First-principles data

AgPb2Hg2O6 (space group C2/m)
functional: r2SCAN meta-GGA
volume: 19 Å3/atom